Simulation summary

Co5GeSi4 (space group P4/m), (110) surface, 4.5 Å film; BEEF-vdW (remark: doubtful: it includes the strain energy of another functional's geometry); γ$_{surf}$ 2.08 J/m^2
ZnHgS$_2$(11$\bar{2}$0) surface (space group R3m, No. 160), 5.9 Å film; mBEEF; ionisation energy 6.27 eV
AgKRbP (space group P2$_1$/m, No. 11), $\mathrm{V_{P}}$[0] center, 32-atom cell; DD-RSH-CAM (remark: doubtful); net spin magnetization integrated over the cell 1 μB
ZnNi$_4$(10$\bar{1}$1) surface (space group R$\bar{3}$m, No. 166), 6.5 Å film; r2SCAN; theoretical energy gap 0.00 eV
KFr$_3$Br$_3$Cl (space group Amm2, No. 38); PBEsol; V/N 44.7 Å³/atom
AgCs$_2$Cl$_7$ (space group C2/m, No. 12), $\mathrm{V_{Cl}}$[0] center (2-fold site), 30-atom cell; mTASK; net spin magnetization integrated over the cell 1.004 μB; largest atomic spin magnetic moment 0.248 μB
SnGe$_3$ (space group Cmcm, No. 63), $\mathrm{V_{Sn}}$[0] center, 32-atom cell; HSE06; average DOS within approximately ±0.4 eV of the Fermi level 0.120 states/eV per atom
Y$_2$Li$_2$IBr$_7$ (space group Cm, No. 8); LDA (remark: doubtful: it includes the strain energy of another functional's geometry); energy relative to the composition-weighted average of LiYI$_4$ and LiYBr$_4$ in their P2/m forms 3.629 meV per atom